Relaxed structures from a DFT study of an Al vacancy near the interface of pseudomorphic Al0.25Ga0.75N on GaN(0001)

They can include metastable forms and reference structures, such as a clean host or a free molecule. Learned potentials proposed many of the starting structures, and made any amorphous part.

A periodic cell (Al19Ga140N160, charge +1), relaxed in HSE06:
319
Lattice="12.7344 0 0 0 11.0283 0 0 0 25.7721" pbc="T T T"
N -0.001 1.841 0.71
N 3.178 1.837 0.666
N 6.366 1.839 0.712
N 9.555 1.837 0.666
N 1.589 4.596 0.71
N 4.775 4.582 0.717
N 7.958 4.582 0.718
N 11.144 4.596 0.71
N -0.001 7.355 0.666
N 3.174 7.36 0.717
N 9.559 7.36 0.718
N 1.593 10.107 0.712
N 4.763 10.114 0.718
N 7.97 10.114 0.718
N 11.14 10.107 0.712
N 6.368 7.353 0.964
Ga 1.591 0.921 1.343
Ga 4.763 0.935 1.348
Ga 7.969 0.935 1.348
Ga 11.142 0.92 1.343
Ga 3.169 3.662 1.347
Ga 9.563 3.662 1.347
Ga 1.574 6.433 1.347
Ga 11.159 6.433 1.347
Ga -0.001 9.186 1.344
Ga -0.001 3.674 1.353
Ga 6.366 3.67 1.37
Ga 4.723 6.403 1.36
Ga 8.011 6.402 1.362
Ga 3.175 9.194 1.371
Ga 9.557 9.194 1.371
Ga 6.366 9.251 1.363
N 1.592 0.919 3.296
N 4.771 0.922 3.298
N 7.961 0.922 3.298
N 11.14 0.919 3.296
N -0.001 3.676 3.302
N 3.181 3.673 3.297
N 6.366 3.675 3.311
N 9.552 3.673 3.297
N 1.588 6.434 3.297
N 4.767 6.428 3.308
N 7.966 6.428 3.31
N 11.145 6.434 3.297
N -0.001 9.188 3.296
N 3.182 9.191 3.311
N 6.366 9.2 3.31
N 9.55 9.191 3.312
Ga -0.001 1.838 3.939
Ga 3.179 1.838 3.945
Ga 6.366 1.835 3.945
Ga 9.554 1.837 3.946
Ga 1.59 4.595 3.941
Ga 4.771 4.587 3.949
Ga 7.962 4.587 3.95
Ga 11.143 4.595 3.941
Ga -0.001 7.354 3.946
Ga 3.175 7.353 3.95
Ga 6.367 7.352 3.94
Ga 1.587 10.112 3.943
Ga 11.146 10.112 3.943
Ga 9.558 7.353 3.95
Ga 4.769 10.116 3.95
Ga 7.964 10.116 3.95
N -0.001 1.838 5.89
N 3.182 1.838 5.894
N 6.366 1.837 5.894
N 9.55 1.838 5.894
N 1.591 4.596 5.891
N 4.774 4.594 5.896
N 7.959 4.594 5.896
N 11.142 4.595 5.891
N -0.001 7.352 5.894
N 3.182 7.352 5.896
N 6.366 7.352 5.889
N 9.551 7.352 5.897
N 1.59 10.11 5.893
N 4.774 10.11 5.897
N 7.959 10.11 5.897
N 11.143 10.11 5.893
Ga 1.589 0.919 6.533
Ga 4.774 0.92 6.536
Ga 7.959 0.92 6.536
Ga 11.143 0.919 6.533
Ga -0.001 3.676 6.532
Ga 3.181 3.676 6.535
Ga 6.366 3.675 6.537
Ga 9.552 3.676 6.535
Ga 1.59 6.432 6.535
Ga 4.774 6.433 6.533
Ga 7.958 6.433 6.533
Ga 11.143 6.432 6.535
Ga -0.001 9.191 6.534
Ga 3.181 9.191 6.536
Ga 6.366 9.19 6.533
Ga 9.552 9.191 6.536
N 1.59 0.919 8.484
N 4.774 0.919 8.486
N 7.958 0.919 8.486
N 11.142 0.919 8.484
N -0.001 3.676 8.486
N 3.182 3.676 8.485
N 6.366 3.676 8.488
N 9.55 3.676 8.485
N 1.591 6.433 8.485
N 4.774 6.433 8.484
N 7.958 6.433 8.484
N 11.141 6.433 8.485
N -0.001 9.19 8.485
N 3.182 9.19 8.488
N 6.366 9.19 8.484
N 9.55 9.19 8.488
Ga -0.001 1.837 9.122
Ga 3.182 1.838 9.121
Ga 6.366 1.837 9.125
Ga 9.55 1.838 9.121
Ga 1.591 4.595 9.123
Ga 4.773 4.596 9.123
Ga 7.959 4.596 9.123
Ga 11.141 4.595 9.123
Ga -0.001 7.352 9.121
Ga 3.183 7.351 9.123
Ga 6.366 7.352 9.121
Ga 9.55 7.351 9.123
Ga 1.589 10.11 9.123
Ga 4.776 10.11 9.123
Ga 7.957 10.11 9.123
Ga 11.143 10.11 9.123
N -0.001 1.835 11.076
N 3.182 1.838 11.072
N 6.366 1.835 11.078
N 9.55 1.838 11.072
N 1.593 4.596 11.077
N 4.772 4.597 11.077
N 7.96 4.597 11.077
N 11.139 4.596 11.077
N 3.183 7.349 11.077
N 9.55 7.349 11.077
N -0.001 7.352 11.072
N 6.366 7.352 11.072
N 1.589 10.111 11.077
N 4.777 10.11 11.077
N 7.955 10.11 11.077
N 11.144 10.111 11.077
Ga 1.592 0.92 11.713
Ga 4.772 0.92 11.714
Ga 7.96 0.92 11.714
Ga 11.14 0.92 11.714
Ga -0.001 3.676 11.702
Ga 3.182 3.674 11.714
Ga 6.366 3.676 11.703
Ga 9.55 3.674 11.714
Ga 1.589 6.434 11.714
Ga 4.776 6.434 11.714
Ga 7.956 6.434 11.714
Ga 11.143 6.434 11.714
Ga -0.001 9.188 11.713
Ga 3.182 9.19 11.703
Ga 6.366 9.188 11.714
Ga 9.55 9.19 11.703
N 12.733 3.676 13.649
N 1.62 0.937 13.673
N 4.744 0.936 13.674
N 7.988 0.936 13.674
N 11.112 0.936 13.673
N 3.182 3.641 13.674
N 9.549 3.641 13.674
N 6.366 3.676 13.651
N 1.56 6.45 13.674
N 4.804 6.451 13.675
N 7.927 6.45 13.675
N 11.171 6.45 13.674
N 3.182 9.19 13.651
N 6.366 9.155 13.675
N 9.549 9.19 13.651
N 12.733 9.155 13.673
Al 3.182 1.838 14.272
Ga 6.366 1.839 14.284
Al 9.55 1.838 14.272
Ga 12.733 1.84 14.286
Ga 1.588 4.594 14.285
Ga 4.775 4.594 14.286
Ga 7.957 4.594 14.286
Ga 11.143 4.594 14.285
Al -0.001 7.353 14.272
Ga 3.182 7.353 14.286
Al 6.366 7.352 14.274
Ga 9.55 7.353 14.286
Ga 1.591 10.109 14.285
Ga 4.772 10.108 14.286
Ga 7.959 10.108 14.286
Ga 11.14 10.109 14.285
N 3.181 1.837 16.168
N 9.551 1.837 16.168
N 6.366 1.872 16.241
N 12.733 1.873 16.244
N 1.559 4.577 16.243
N 4.803 4.577 16.245
N 7.928 4.577 16.245
N 11.172 4.577 16.243
N 3.182 7.386 16.245
N 6.366 7.352 16.173
N 9.55 7.386 16.245
N 12.733 7.353 16.168
N 1.619 10.092 16.242
N 4.744 10.092 16.245
N 7.987 10.092 16.245
N 11.112 10.092 16.243
Ga 1.596 0.923 16.841
Ga 4.766 0.925 16.839
Ga 7.965 0.925 16.839
Ga 11.135 0.923 16.842
Ga 3.179 3.667 16.839
Al 6.366 3.674 16.834
Ga 9.552 3.667 16.839
Al 12.733 3.675 16.839
Ga 1.581 6.436 16.839
Ga 4.78 6.437 16.84
Ga 7.952 6.436 16.841
Ga 11.15 6.436 16.839
Al 3.18 9.191 16.834
Ga 6.366 9.183 16.84
Al 9.552 9.191 16.834
Ga 12.733 9.182 16.841
N 6.366 3.671 18.728
N 12.733 3.676 18.735
N 3.178 9.192 18.727
N 9.553 9.192 18.728
N 1.621 0.938 18.802
N 4.74 0.94 18.8
N 7.991 0.941 18.8
N 11.11 0.937 18.802
N 3.178 3.637 18.799
N 9.553 3.637 18.8
N 1.555 6.45 18.799
N 4.805 6.451 18.807
N 7.926 6.451 18.807
N 11.176 6.45 18.799
N 6.365 9.154 18.808
N 12.733 9.153 18.802
Al 3.179 1.838 19.398
Ga 6.366 1.842 19.399
Al 9.552 1.837 19.398
Ga 12.733 1.846 19.401
Ga 1.582 4.591 19.399
Ga 4.779 4.581 19.387
Ga 7.952 4.581 19.387
Ga 11.149 4.591 19.4
Ga 3.173 7.363 19.386
Al 6.366 7.352 19.388
Ga 9.558 7.363 19.387
Al 12.733 7.353 19.398
Ga 1.594 10.107 19.399
Ga 4.759 10.11 19.387
Ga 7.972 10.11 19.387
Ga 11.137 10.107 19.4
N 3.179 1.837 21.292
N 9.552 1.837 21.292
N 4.808 4.565 21.349
N 7.924 4.565 21.35
N 3.175 7.396 21.349
N 6.365 7.351 21.308
N 9.556 7.395 21.35
N 12.733 7.354 21.292
N 4.732 10.093 21.35
N 6.366 1.87 21.365
N 12.733 1.877 21.364
N 1.558 4.578 21.364
N 11.173 4.578 21.364
N 1.62 10.092 21.364
N 7.999 10.093 21.35
N 11.11 10.091 21.364
Ga 4.771 6.431 21.899
Ga 7.959 6.431 21.901
Ga 6.365 9.192 21.901
Ga 1.594 0.924 21.961
Ga 4.762 0.925 21.957
Ga 7.97 0.925 21.958
Ga 11.137 0.924 21.961
Ga 3.178 3.665 21.958
Al 6.366 3.67 21.957
Ga 9.553 3.664 21.958
Al 12.733 3.677 21.965
Ga 1.579 6.438 21.957
Ga 11.152 6.438 21.958
Al 3.177 9.192 21.957
Al 9.553 9.192 21.957
Ga 12.733 9.182 21.96
N 4.548 6.301 23.827
N 8.182 6.3 23.831
N 6.364 9.453 23.831
N 1.618 0.937 23.923
N 11.113 0.936 23.923
N 4.727 0.957 23.922
N 8.004 0.956 23.923
N 3.166 3.624 23.921
N 9.566 3.623 23.921
N 6.366 3.667 23.862
N 12.733 3.676 23.862
N 1.54 6.452 23.921
N 11.191 6.452 23.921
N 12.733 9.149 23.924
N 3.174 9.195 23.862
N 9.557 9.194 23.862
Al 3.164 1.837 24.539
Ga 6.366 1.829 24.53
Al 9.568 1.836 24.539
Ga 12.733 1.846 24.528
Ga 1.58 4.593 24.528
Ga 11.152 4.593 24.529
Al 12.733 7.357 24.539
Ga 1.579 10.114 24.53
Ga 11.152 10.114 24.531
Ga 4.774 4.521 24.552
Ga 7.959 4.519 24.554
Ga 3.123 7.39 24.553
Ga 9.609 7.389 24.554
Ga 4.707 10.143 24.554
Ga 8.022 10.142 24.555

A periodic cell (Al19Ga140N160, charge +1, net moment 4 μB), relaxed in HSE06:
319
Lattice="12.7344 0 0 0 11.0283 0 0 0 25.7721" pbc="T T T"
N 3.177 1.836 0.667
N 6.366 1.839 0.712
N 9.555 1.836 0.667
N 12.733 1.84 0.71
N 1.588 4.596 0.71
N 4.774 4.582 0.717
N 7.957 4.582 0.718
N 11.143 4.596 0.71
N 3.173 7.36 0.718
N 9.558 7.36 0.718
N 12.733 7.355 0.667
N 1.592 10.107 0.712
N 4.763 10.114 0.718
N 7.969 10.114 0.718
N 11.139 10.107 0.712
N 6.366 7.352 0.974
Ga 1.59 0.92 1.343
Ga 4.763 0.935 1.348
Ga 7.968 0.935 1.348
Ga 11.141 0.92 1.343
Ga 3.168 3.662 1.347
Ga 9.563 3.662 1.347
Ga 1.573 6.432 1.348
Ga 11.158 6.432 1.348
Ga 12.733 9.185 1.345
Ga 6.365 3.67 1.37
Ga 12.733 3.674 1.353
Ga 4.721 6.402 1.363
Ga 8.01 6.402 1.364
Ga 3.175 9.194 1.371
Ga 9.556 9.194 1.371
Ga 6.365 9.251 1.364
N 1.591 0.919 3.296
N 4.771 0.922 3.298
N 7.96 0.922 3.298
N 11.14 0.919 3.296
N 3.18 3.672 3.297
N 6.365 3.675 3.311
N 9.551 3.672 3.297
N 12.733 3.676 3.302
N 1.587 6.434 3.298
N 4.765 6.428 3.312
N 7.966 6.428 3.312
N 11.144 6.434 3.298
N 3.181 9.19 3.312
N 6.366 9.2 3.312
N 9.55 9.19 3.312
N 12.733 9.188 3.297
Ga 3.178 1.837 3.946
Ga 6.366 1.834 3.946
Ga 9.553 1.837 3.946
Ga 12.733 1.838 3.939
Ga 1.589 4.595 3.942
Ga 11.142 4.595 3.942
Ga 6.366 7.352 3.941
Ga 12.733 7.353 3.946
Ga 1.586 10.112 3.943
Ga 11.145 10.111 3.943
Ga 4.77 4.587 3.951
Ga 7.961 4.586 3.951
Ga 3.174 7.353 3.951
Ga 9.558 7.353 3.951
Ga 4.768 10.116 3.951
Ga 7.963 10.116 3.951
N 3.182 1.838 5.894
N 6.366 1.836 5.894
N 9.55 1.838 5.894
N 12.733 1.838 5.891
N 1.591 4.595 5.892
N 4.773 4.593 5.897
N 7.958 4.593 5.897
N 11.141 4.595 5.892
N 3.181 7.352 5.897
N 6.366 7.352 5.89
N 9.551 7.352 5.897
N 12.733 7.352 5.895
N 1.589 10.109 5.893
N 4.773 10.11 5.897
N 7.959 10.11 5.897
N 11.142 10.109 5.893
Ga 1.589 0.919 6.534
Ga 4.773 0.92 6.537
Ga 7.958 0.92 6.537
Ga 11.142 0.919 6.534
Ga 3.18 3.676 6.535
Ga 6.366 3.674 6.537
Ga 9.551 3.676 6.535
Ga 12.733 3.675 6.533
Ga 1.589 6.432 6.536
Ga 4.774 6.433 6.534
Ga 7.958 6.433 6.534
Ga 11.142 6.432 6.536
Ga 3.18 9.191 6.537
Ga 6.366 9.19 6.534
Ga 9.551 9.191 6.537
Ga 12.733 9.19 6.535
N 1.59 0.919 8.484
N 4.774 0.919 8.486
N 7.957 0.919 8.486
N 11.141 0.919 8.484
N 3.182 3.676 8.485
N 6.366 3.676 8.489
N 9.55 3.676 8.485
N 12.733 3.676 8.486
N 1.59 6.432 8.485
N 4.774 6.433 8.484
N 7.957 6.433 8.484
N 11.141 6.432 8.486
N 3.182 9.19 8.488
N 6.366 9.19 8.484
N 9.549 9.19 8.488
N 12.733 9.19 8.485
Ga 3.182 1.838 9.121
Ga 6.366 1.836 9.125
Ga 9.55 1.838 9.121
Ga 12.733 1.837 9.123
Ga 1.591 4.595 9.124
Ga 4.772 4.596 9.124
Ga 7.959 4.596 9.124
Ga 11.141 4.595 9.124
Ga 3.182 7.35 9.124
Ga 6.366 7.352 9.121
Ga 9.549 7.35 9.124
Ga 12.733 7.352 9.121
Ga 1.589 10.11 9.124
Ga 4.775 10.109 9.124
Ga 7.956 10.109 9.124
Ga 11.143 10.11 9.124
N 3.182 1.838 11.072
N 6.366 1.835 11.079
N 9.55 1.838 11.072
N 12.733 1.835 11.076
N 1.593 4.596 11.077
N 4.772 4.596 11.078
N 7.96 4.596 11.078
N 11.139 4.596 11.077
N 3.183 7.349 11.078
N 9.549 7.349 11.078
N -0.001 7.352 11.072
N 6.366 7.352 11.072
N 1.588 10.11 11.077
N 4.777 10.11 11.078
N 7.955 10.11 11.078
N 11.143 10.11 11.077
Ga 1.592 0.92 11.714
Ga 4.772 0.92 11.714
Ga 7.96 0.92 11.714
Ga 11.139 0.92 11.714
Ga 3.182 3.674 11.714
Ga 6.366 3.676 11.703
Ga 9.549 3.674 11.714
Ga 12.733 3.676 11.702
Ga 1.588 6.434 11.714
Ga 4.776 6.434 11.715
Ga 7.955 6.434 11.715
Ga 11.143 6.434 11.714
Ga 3.182 9.19 11.703
Ga 6.366 9.187 11.715
Ga 9.549 9.19 11.703
Ga 12.733 9.188 11.713
N 12.733 3.676 13.649
N 1.62 0.936 13.673
N 4.744 0.935 13.674
N 7.988 0.936 13.674
N 11.111 0.936 13.673
N 3.182 3.641 13.674
N 9.549 3.641 13.674
N 6.365 3.676 13.651
N 1.56 6.45 13.674
N 4.804 6.45 13.675
N 7.927 6.45 13.675
N 11.171 6.45 13.674
N 3.182 9.19 13.651
N 6.366 9.155 13.675
N 9.549 9.19 13.651
N 12.733 9.155 13.673
Al 3.182 1.838 14.272
Ga 6.366 1.839 14.284
Al 9.55 1.838 14.272
Ga 12.733 1.84 14.287
Ga 1.588 4.594 14.285
Ga 4.775 4.594 14.286
Ga 7.957 4.594 14.286
Ga 11.143 4.594 14.285
Ga 3.182 7.353 14.286
Al 6.366 7.352 14.274
Ga 9.55 7.353 14.286
Al 12.733 7.352 14.272
Ga 1.591 10.109 14.285
Ga 4.772 10.108 14.286
Ga 7.959 10.108 14.286
Ga 11.14 10.109 14.285
N 3.181 1.837 16.168
N 9.551 1.837 16.168
N 6.366 1.872 16.241
N 12.733 1.873 16.244
N 1.559 4.577 16.243
N 4.803 4.578 16.245
N 7.928 4.577 16.245
N 11.172 4.577 16.243
N -0.001 7.353 16.168
N 3.182 7.386 16.245
N 6.366 7.352 16.173
N 9.55 7.386 16.245
N 1.619 10.092 16.242
N 4.744 10.092 16.245
N 7.987 10.092 16.245
N 11.112 10.092 16.242
Ga 1.596 0.923 16.841
Ga 4.766 0.925 16.838
Ga 7.965 0.925 16.838
Ga 11.135 0.923 16.841
Ga 3.179 3.667 16.839
Al 6.366 3.674 16.833
Ga 9.552 3.667 16.839
Al 12.733 3.675 16.839
Ga 1.581 6.436 16.839
Ga 4.78 6.437 16.841
Ga 7.951 6.436 16.841
Ga 11.15 6.436 16.839
Al 3.18 9.191 16.833
Ga 6.366 9.183 16.841
Al 9.552 9.191 16.833
Ga 12.733 9.182 16.841
N 6.365 3.671 18.727
N 12.733 3.676 18.735
N 3.177 9.192 18.727
N 9.554 9.192 18.727
N 1.621 0.938 18.802
N 4.74 0.941 18.799
N 7.991 0.941 18.799
N 11.11 0.937 18.802
N 3.178 3.637 18.799
N 9.553 3.637 18.799
N 1.555 6.45 18.799
N 4.806 6.451 18.808
N 7.926 6.451 18.808
N 11.176 6.45 18.799
N 6.366 9.154 18.808
N 12.733 9.153 18.802
Al 3.179 1.838 19.398
Ga 6.366 1.842 19.398
Al 9.553 1.838 19.398
Ga 12.733 1.846 19.401
Ga 1.582 4.591 19.4
Ga 4.779 4.581 19.386
Ga 7.953 4.581 19.386
Ga 11.149 4.591 19.4
Ga 3.173 7.364 19.386
Al 6.366 7.352 19.389
Ga 9.558 7.364 19.386
Al 12.733 7.353 19.398
Ga 1.594 10.107 19.399
Ga 4.759 10.11 19.386
Ga 7.973 10.111 19.386
Ga 11.137 10.107 19.399
N 3.179 1.837 21.292
N 9.553 1.837 21.292
N 4.807 4.564 21.349
N 7.924 4.564 21.349
N -0.001 7.354 21.291
N 3.175 7.396 21.348
N 6.366 7.352 21.31
N 9.557 7.396 21.348
N 4.731 10.094 21.349
N 8 10.094 21.349
N 6.366 1.87 21.365
N 12.733 1.877 21.364
N 1.558 4.578 21.364
N 11.173 4.579 21.364
N 1.621 10.092 21.364
N 11.111 10.091 21.364
Ga 4.77 6.43 21.899
Ga 7.962 6.43 21.899
Ga 6.366 9.194 21.899
Ga 1.594 0.924 21.961
Ga 4.761 0.925 21.957
Ga 7.97 0.925 21.957
Ga 11.137 0.924 21.961
Ga 3.178 3.664 21.958
Al 6.365 3.671 21.957
Ga 9.553 3.664 21.958
Al 12.733 3.677 21.965
Ga 1.579 6.438 21.957
Ga 11.152 6.438 21.957
Al 3.178 9.192 21.957
Al 9.554 9.192 21.956
Ga 12.733 9.182 21.96
N 4.54 6.297 23.826
N 8.191 6.296 23.826
N 6.365 9.464 23.826
N 1.618 0.936 23.923
N 11.114 0.936 23.923
N 4.727 0.958 23.922
N 8.005 0.958 23.922
N 3.164 3.622 23.921
N 9.566 3.623 23.921
N 6.365 3.668 23.862
N 12.733 3.676 23.862
N 1.538 6.452 23.921
N 11.193 6.451 23.921
N 12.733 9.149 23.924
N 3.174 9.194 23.862
N 9.557 9.194 23.862
Al 3.163 1.836 24.54
Ga 6.366 1.829 24.53
Al 9.569 1.836 24.54
Ga 12.733 1.846 24.528
Ga 1.579 4.593 24.528
Ga 11.152 4.593 24.528
Al 12.733 7.356 24.54
Ga 1.579 10.114 24.531
Ga 11.152 10.114 24.531
Ga 4.772 4.519 24.553
Ga 7.959 4.519 24.553
Ga 3.12 7.389 24.554
Ga 9.611 7.389 24.554
Ga 4.707 10.144 24.554
Ga 8.023 10.145 24.554

A periodic cell (Al19Ga140N160, net moment 3 μB), relaxed in HSE06:
319
Lattice="12.7344 0 0 0 11.0283 0 0 0 25.7721" pbc="T T T"
N 3.177 1.837 0.672
N 6.366 1.838 0.715
N 9.555 1.837 0.672
N 12.733 1.841 0.714
N 1.588 4.596 0.714
N 4.774 4.58 0.72
N 7.958 4.58 0.72
N 11.144 4.596 0.714
N 3.172 7.359 0.72
N 9.56 7.359 0.72
N 12.733 7.355 0.672
N 1.591 10.108 0.716
N 4.762 10.115 0.721
N 7.969 10.115 0.72
N 11.141 10.108 0.716
N 6.366 7.352 0.879
Ga 1.592 0.921 1.341
Ga 4.766 0.928 1.343
Ga 7.966 0.928 1.343
Ga 11.139 0.921 1.341
Ga 3.175 3.666 1.342
Ga 9.556 3.666 1.342
Ga 1.579 6.435 1.343
Ga 4.756 6.422 1.328
Ga 7.976 6.421 1.328
Ga 11.152 6.435 1.343
Ga 6.366 9.211 1.329
Ga 12.733 9.185 1.342
Ga 6.366 3.672 1.361
Ga 12.733 3.677 1.35
Ga 3.179 9.192 1.363
Ga 9.552 9.192 1.362
N 1.591 0.919 3.298
N 4.77 0.923 3.299
N 7.961 0.923 3.299
N 11.14 0.919 3.298
N 3.179 3.672 3.298
N 6.366 3.675 3.309
N 9.552 3.672 3.298
N 12.733 3.676 3.304
N 1.586 6.434 3.299
N 4.765 6.428 3.299
N 7.966 6.428 3.3
N 11.145 6.434 3.299
N 3.18 9.191 3.311
N 6.365 9.2 3.3
N 9.551 9.191 3.311
N 12.733 9.188 3.299
Ga 3.18 1.838 3.939
Ga 6.366 1.836 3.937
Ga 9.551 1.838 3.939
Ga 12.733 1.838 3.934
Ga 1.59 4.595 3.935
Ga 4.771 4.593 3.936
Ga 7.96 4.593 3.936
Ga 11.141 4.595 3.935
Ga 3.18 7.35 3.937
Ga 6.366 7.352 3.916
Ga 9.552 7.35 3.937
Ga 12.733 7.353 3.94
Ga 1.588 10.11 3.937
Ga 4.774 10.112 3.937
Ga 7.958 10.112 3.937
Ga 11.143 10.11 3.937
N 3.182 1.838 5.893
N 6.366 1.837 5.892
N 9.55 1.838 5.893
N 12.733 1.838 5.891
N 1.59 4.595 5.891
N 4.773 4.594 5.892
N 7.958 4.594 5.892
N 11.141 4.595 5.891
N 3.181 7.352 5.892
N 6.366 7.352 5.881
N 9.551 7.352 5.892
N 12.733 7.352 5.894
N 1.589 10.11 5.892
N 4.773 10.11 5.892
N 7.958 10.11 5.892
N 11.142 10.11 5.892
Ga 1.589 0.919 6.527
Ga 4.774 0.919 6.528
Ga 7.957 0.919 6.528
Ga 11.142 0.919 6.527
Ga 3.182 3.676 6.527
Ga 6.366 3.675 6.527
Ga 9.55 3.676 6.527
Ga 12.733 3.676 6.527
Ga 1.591 6.433 6.528
Ga 4.776 6.434 6.522
Ga 7.956 6.434 6.522
Ga 11.141 6.433 6.528
Ga 3.182 9.19 6.527
Ga 6.366 9.188 6.522
Ga 9.55 9.19 6.527
Ga 12.733 9.19 6.528
N 1.59 0.919 8.482
N 4.774 0.919 8.482
N 7.957 0.919 8.482
N 11.141 0.919 8.482
N 3.182 3.676 8.482
N 6.365 3.676 8.484
N 9.55 3.676 8.482
N 12.733 3.676 8.484
N 1.59 6.433 8.482
N 4.774 6.433 8.479
N 7.957 6.433 8.479
N 11.141 6.433 8.482
N 3.182 9.19 8.484
N 6.366 9.189 8.479
N 9.549 9.19 8.484
N 12.733 9.19 8.483
Ga 3.182 1.838 9.116
Ga 6.366 1.837 9.118
Ga 9.549 1.838 9.116
Ga 12.733 1.837 9.118
Ga 1.591 4.595 9.118
Ga 4.773 4.596 9.117
Ga 7.959 4.596 9.117
Ga 11.14 4.595 9.118
Ga 3.183 7.35 9.117
Ga 6.366 7.352 9.114
Ga 9.549 7.35 9.117
Ga 12.733 7.352 9.116
Ga 1.589 10.11 9.119
Ga 4.776 10.109 9.117
Ga 7.956 10.109 9.117
Ga 11.142 10.11 9.118
N 3.182 1.838 11.069
N 6.366 1.835 11.074
N 9.55 1.838 11.069
N 12.733 1.835 11.075
N 1.593 4.596 11.075
N 4.772 4.596 11.073
N 7.96 4.596 11.073
N 11.139 4.596 11.075
N 3.183 7.349 11.074
N 9.549 7.349 11.074
N 6.366 7.352 11.068
N 12.733 7.352 11.069
N 1.588 10.11 11.075
N 4.777 10.11 11.074
N 7.955 10.11 11.074
N 11.143 10.11 11.075
Ga 1.592 0.92 11.712
Ga 4.772 0.919 11.711
Ga 7.96 0.92 11.711
Ga 11.139 0.92 11.712
Ga 3.182 3.674 11.711
Ga 6.366 3.676 11.699
Ga 9.549 3.674 11.711
Ga 12.733 3.676 11.7
Ga 1.588 6.434 11.711
Ga 4.776 6.434 11.711
Ga 7.955 6.434 11.711
Ga 11.143 6.434 11.711
Ga 3.182 9.19 11.7
Ga 6.366 9.187 11.711
Ga 9.549 9.19 11.7
Ga 12.733 9.188 11.711
N 6.365 3.676 13.647
N 12.733 3.676 13.648
N 3.182 9.19 13.648
N 9.549 9.19 13.648
N 1.62 0.936 13.671
N 4.744 0.936 13.671
N 7.988 0.936 13.671
N 11.111 0.936 13.672
N 3.182 3.641 13.671
N 9.549 3.641 13.671
N 1.56 6.45 13.671
N 7.927 6.45 13.671
N 4.804 6.45 13.671
N 11.171 6.45 13.671
N 6.365 9.155 13.671
N 12.733 9.155 13.671
Al 3.182 1.838 14.273
Ga 6.366 1.839 14.286
Al 9.55 1.838 14.273
Ga 12.733 1.84 14.289
Ga 1.589 4.594 14.287
Ga 4.775 4.594 14.287
Ga 7.956 4.594 14.287
Ga 11.143 4.594 14.287
Ga 3.182 7.353 14.287
Al 6.366 7.352 14.273
Ga 9.55 7.353 14.287
Al 12.733 7.352 14.273
Ga 1.591 10.108 14.287
Ga 4.772 10.108 14.287
Ga 7.959 10.108 14.287
Ga 11.14 10.108 14.287
N 3.182 1.838 16.168
N 9.55 1.838 16.168
N 6.366 1.872 16.241
N 12.733 1.873 16.245
N 1.559 4.577 16.243
N 4.804 4.577 16.243
N 7.928 4.577 16.243
N 11.172 4.577 16.243
N -0.001 7.352 16.168
N 3.182 7.386 16.243
N 6.366 7.352 16.168
N 9.55 7.386 16.243
N 1.62 10.092 16.242
N 4.744 10.092 16.243
N 7.988 10.092 16.243
N 11.112 10.092 16.242
Ga 1.597 0.923 16.847
Ga 4.767 0.924 16.845
Ga 7.965 0.924 16.845
Ga 11.134 0.923 16.847
Ga 3.181 3.667 16.846
Al 6.366 3.674 16.84
Ga 9.55 3.667 16.846
Al 12.733 3.676 16.844
Ga 1.582 6.436 16.846
Ga 4.781 6.437 16.845
Ga 7.951 6.436 16.845
Ga 11.149 6.437 16.846
Al 3.181 9.191 16.839
Ga 6.366 9.182 16.845
Al 9.55 9.191 16.839
Ga 12.733 9.182 16.847
N 6.366 3.672 18.73
N 12.733 3.677 18.737
N 3.179 9.191 18.729
N 9.552 9.191 18.729
N 1.622 0.938 18.804
N 4.741 0.939 18.801
N 7.991 0.939 18.801
N 11.109 0.938 18.804
N 3.18 3.638 18.802
N 9.551 3.638 18.802
N 1.556 6.451 18.802
N 4.806 6.451 18.803
N 7.926 6.451 18.803
N 11.175 6.451 18.802
N 6.366 9.153 18.803
N 12.733 9.153 18.803
Al 3.182 1.838 19.407
Ga 6.366 1.843 19.409
Al 9.55 1.838 19.407
Ga 12.733 1.847 19.409
Ga 1.584 4.592 19.41
Ga 4.781 4.586 19.401
Ga 7.95 4.586 19.401
Ga 11.148 4.592 19.41
Ga 3.179 7.362 19.401
Al 6.366 7.352 19.397
Ga 9.553 7.362 19.401
Al 12.733 7.352 19.407
Ga 1.596 10.106 19.408
Ga 4.763 10.107 19.401
Ga 7.968 10.107 19.401
Ga 11.135 10.106 19.408
N 3.182 1.838 21.297
N 9.55 1.838 21.297
N 6.366 7.351 21.297
N 12.733 7.353 21.296
N 6.366 1.869 21.368
N 12.733 1.878 21.368
N 1.56 4.578 21.369
N 4.809 4.569 21.355
N 7.922 4.569 21.356
N 11.172 4.579 21.369
N 3.179 7.395 21.355
N 9.553 7.395 21.355
N 1.621 10.092 21.367
N 4.735 10.089 21.355
N 7.997 10.09 21.355
N 11.111 10.092 21.367
Ga 4.785 6.438 21.943
Ga 7.947 6.438 21.945
Ga 6.366 9.177 21.944
Ga 1.597 0.925 21.97
Ga 4.764 0.919 21.971
Ga 7.967 0.919 21.971
Ga 11.134 0.925 21.97
Ga 3.184 3.667 21.971
Al 6.366 3.671 21.969
Ga 9.547 3.668 21.972
Al 12.733 3.679 21.973
Ga 1.585 6.441 21.971
Ga 11.147 6.441 21.971
Al 3.18 9.191 21.968
Al 9.551 9.191 21.968
Ga 12.733 9.182 21.97
N 1.618 0.938 23.929
N 4.727 0.95 23.93
N 11.113 0.938 23.929
N 8.005 0.951 23.93
N 3.171 3.624 23.929
N 9.561 3.624 23.929
N 6.366 3.662 23.866
N 12.733 3.679 23.867
N 4.595 6.328 23.853
N 8.133 6.329 23.855
N 1.542 6.456 23.929
N 11.189 6.456 23.929
N 3.171 9.195 23.866
N 9.559 9.196 23.866
N 12.733 9.152 23.929
N 6.365 9.396 23.854
Al 3.17 1.836 24.544
Ga 6.366 1.828 24.531
Al 9.561 1.837 24.543
Ga 12.733 1.848 24.532
Ga 1.586 4.597 24.53
Ga 7.948 4.553 24.55
Ga 11.145 4.597 24.53
Al 12.732 7.356 24.544
Ga 1.586 10.111 24.534
Ga 11.145 10.111 24.534
Ga 4.783 4.551 24.55
Ga 3.154 7.381 24.551
Ga 9.576 7.38 24.55
Ga 4.733 10.118 24.551
Ga 7.998 10.119 24.551
